DFT results

crystal & symmetry & method & result \\
\hline
FeRhP₆ & No. 12 & r2SCAN & net magnetic moment 0.00 μB/atom \\
KU(BO3)2 & R-3 & r²SCAN+U & quadrupole coupling size (B) 2.59 MHz; highest NQR line (B) 1.29 MHz; field gradient Vzz (O) 5.35 ×10²¹ V/m²; field gradient's asymmetry (O) 0.99; quadrupole coupling size (O) 3.31 MHz; highest NQR line (O) 0.878 MHz \\
rhombohedral PdTcF$_{6}$ & R$\bar{3}$, #148 & r2SCAN & field gradient Vzz (Tc) -1.17 ×10²¹ V/m²; field gradient's asymmetry (Tc) 0.00; quadrupole coupling size (Tc) 3.65 MHz; highest NQR line (Tc) 0.609 MHz; field gradient Vzz (F) 12.6 ×10²¹ V/m²; field gradient's asymmetry (F) 0.45 \\
orthorhombic Pd$_{3}$Bi$_{2}$As & Cmc2$_{1}$, #36 & r2SCAN & mean Bader charge (Pd) -0.28 e; mean Bader charge (Bi) 0.43 e; mean Bader charge (As) -0.02 e \\